{"formula": "HgSc2Se4", "sg": "P-3m1", "xc": "r²SCAN+rVV10", "magnetic moment [μB/atom]": 0.00}